When CaFe$_2$C$_2$ (I4/mmm, No. 139) is calculated with r²SCAN-L, the calculated band gap is 0.00 eV. When Y₂InGaAl₃P₇ (#8) is calculated with PBEsol, the formation energy is -0.55 eV/atom.